Computed values

At the HSE06 ΔSCF on r2SCAN+rVV10 geometries level, a surface Zn atom (bonded to 3 O, and to F of the adsorbate; 1.8 Å below the adsorbate-free surface's top heavy atom) beside intact adsorbed ClF3 on pristine am-InGaZnO4 surface (at a coverage of 0.86/nm²) (remark: its lab check passed, but had no case like this; one small patch, and a learned potential made the glass; partly dissociated, with a bond stretched by over 18%; its calibration, in a metal, may not carry over; at best metastable, as a reacted form is lower) shows a Zn 2p3/2 core-level binding energy (CLBE, from the surface's pre-adsorption vacuum level, aligned to one measured peak) of 1027.82 eV.

According to HSE06 ΔSCF on r2SCAN+rVV10 geometries, a surface Zn atom (bonded to 3 O, and to O of the adsorbate; 1.4 Å below the adsorbate-free surface's top heavy atom) beside the adsorbed product of the step O-H* + MoO2Cl2 → O-MoO2Cl* + HCl on hydroxylated wurtzite ZnO(0001) surface with 5.6 OH per nm² in bridge sites (at a coverage of 0.92/nm²) (remark: its lab check passed, but had no case like this; the slab has an unscreened polarization field; the slab's own field lowers the top's lines by roughly 0.2 eV against the substrate's; its calibration, in a metal, may not carry over; the product may have lower forms) has a Zn 2p3/2 core-level binding energy (CLBE, from the surface's pre-adsorption vacuum level, aligned to one measured peak) of 1024.40 eV.